DFT results

Formula & Symmetry & System & Method & Remark & Result \\
\hline
amorphous InGaZnO₄ surface with OH at an areal density of 6.9 nm⁻² & - & I atom (bonded to Zn of the surface; accepting an H bond from O) of reacted SiH2I2 (split into SiH2 (on O), I (on Zn) and I (on In)), adsorbed at a surface density of 0.86 × 10¹⁴ per cm² & HSE06 ΔSCF on r2SCAN+rVV10 geometries & not checked against measurements; one small patch, and a learned potential made the glass; the surface is metastable, as it has a lower form; other products may be lower & ΔBE(I 3d5/2) vs. I bonded to Si in SiH₂I₂(g) -2.76 eV \\
CoMoB & #62 & geometry optimized at the r²SCAN level, axis convention b < a < c & r2SCAN + spin-orbit coupling & - & ballistic conductance per unit area across the (111) plane 0.232 ×10¹⁵ S/m² \\
interstitial H at the interfaces of SiO₂ on both polar surfaces of GaN & - & inside the a-SiO₂ film, 0.1 Å from its boundary with nitrogen-face GaN(0001̄) (interface no. 2), bonding partners 1 N at net charge +1, 1 Si at net charge -1 & TASK & one site in one model; the same calculation in HSE06 missed its lab check & defect transition level (+1/-1) above E_V of GaN 3.02 eV \\
Gd-doped tetragonal (P42/nmc) ZrO₂ with Gd on 6.25% of cation sites and compensating vacancies on 1.56% of O sites & - & in-plane cell vectors of the polar phase's (111) plane scaled by +3% biaxial strain, own orientation of lowest energy, one special quasi-random Zr₃₀Gd₂O₆₃ cell & r2SCAN & the same calculation in r2SCAN+rVV10 missed its lab check; the tetragonal cell is distorted, and is tetragonal only on average & E_rel (reference: monoclinic film) 14.8 meV per formula unit \\
a free-standing (101) film of 5 cation layers cut from tetragonal (P42/nmc) HfO2 & - & indexed on a 3.6 × 3.6 × 5.2 Å cell, at +1.5% biaxial strain, bare & r2SCAN on r2SCAN+rVV10 geometries & not checked against measurements; it may have no barrier to the lower form; only metastable & specific surface energy (mean of both faces, relative to the equally strained crystal) 1.37 J/m²; energy with respect to strain-free monoclinic bulk (P21/c) 548.0 meV per cation; magnitude of the vacuum potential step across the slab 0.02 eV \\
m-Hf₀.₅Zr₀.₅O₂ (1̄01) slab in vacuum (P21/c, 4 cation layers) & - & Hf planes alternating with Zr planes, no capping or adsorbates & r2SCAN+rVV10 & not checked against measurements; the film left that phase as it relaxed, and what it became depends on the search & distance between cation planes 1 and 2, counting inward from the surface (average of top and bottom faces) 1.794 Å; distance between cation planes 2 and 3, counting inward from the surface (average of top and bottom faces) 1.640 Å \\
ZnO & #186 & threading screw (c-type) dislocation, [0001] Burgers vector, [0001] line, energetically preferred core among those found, dipole supercell, dipole separation 19 Å & r2SCAN & not checked against measurements; the double 6 ring is named only for its starting structure & shortest Zn-O bond length at the dislocation core 1.87 Å; max. Zn-O bond length (dislocation core) 2.15 Å \\
Cu & #225 & B step (close-packed, with a triangular microfacet) on the (111) surface, unreconstructed, monatomic step, from vicinal (331), terrace width 5.1 Å & PBEsol & - & E_step(unrelaxed) − E_step(relaxed) per step period 34 meV; additional missing neighbours per period along the step compared with the terraces (within 3.03 Å) 2; step-edge repeat length 2.52 Å; ledge height 2.06 Å \\
fcc Rh Σ5 (210)[001] symmetric tilt grain boundary with Sc segregant & - & substitutional at Rh site, 3.1 solute atoms/nm² & PBEsol + Landauer transport & the same calculation in r2SCAN missed its lab check on pure metals' clean boundaries; may not be converged & ΔRA relative to the clean boundary 0.158 fΩ m²; RA product 0.475 fΩ m²; mean probability of electron backscattering at the interface 52.7 %; area-normalised Landauer conductance, G/A 1.109 ×10¹⁵ S/m² \\
fluorinated bixbyite In₂O₃(111) with 3.4 F/nm² & - & reaction In(HCOO)3* → In vacancy + In(HCOO)3(g) at a top In atom (originally bonded to 3 O and 3 F), A = 1.78 nm² per surface cell & rev-vdW-DF2//r2SCAN+rVV10 & not checked against measurements; a state may be metastable & energy change on desorption of the etch product 3.96 eV \\
gaseous GaEt2Cl & - & name: chlorodiethylgallium & binary-encounter-Bethe (BEB) theory on Hartree-Fock orbitals with an ωB97M-V threshold & not checked against measurements & 10 eV total electron ionisation (EI) cross-section 0.0767 Å²; 12 eV total electron ionisation (EI) cross-section 0.415 Å²; 15 eV total electron ionisation (EI) cross-section 2.09 Å²; 20 eV total electron ionisation (EI) cross-section 6.04 Å²; 30 eV total electron ionisation (EI) cross-section 11.6 Å²; 50 eV total electron ionisation (EI) cross-section 16.2 Å² \\
B-Nb₂O₅ & - & Ti interstitial & HSE06 & a lower state may be missing; this method missed its lab check on levels & full width at half maximum of the emission band at 300 K for hole capture at charge +3 0.74 eV \\